Simulation summary

[PBEsol] Al2S3 (space group I4_1md), neutral point defect V_Al, supercell of 40 atoms: total spin magnetic moment of the cell = 1 μ_B, maximum atom-resolved spin moment = 0.312 μ_B
[TASK] GaMg14Mn (space group P-6m2), neutral point defect N_i, supercell of 48 atoms (remark: doubtful): total spin magnetic moment of the cell = 13.05 μ_B